First-principles data

compound, case, method, remark, I_IR per cell (E ⊥ surface) [km/mol]
clean Si(001)-2×1, "band of the bend of SiH bonded to C and two Si (mixed with the C-Si stretch of SiH3 bonded to C; skeletal bend at C bonded to four Si; the higher in wavenumber of 2 such; one mode per cell) at the reacting site after the step SiH4(g) → SiH3* + H* (at the two atoms of one dimer (bare Si and bare C)), 2.4 nm² cell", PBEsol, not checked against measurements; the product may have lower forms, 26
amorphous SiO2 with 4.1 OH per nm², "band of the O-H stretch of hydrogen-bonded OH bonded to Si (one mode per cell) at the reacting site before the step O-H* + O-Hf(NEtMe)3* → (O)2Hf(NEtMe)2* + HNEtMe (earlier: Hf(NEtMe)4 binds at O-H and loses NEtMe as HNEtMe), 1.5 nm² cell", PBEsol, "not checked against measurements; one small patch, and a learned potential made the glass", 730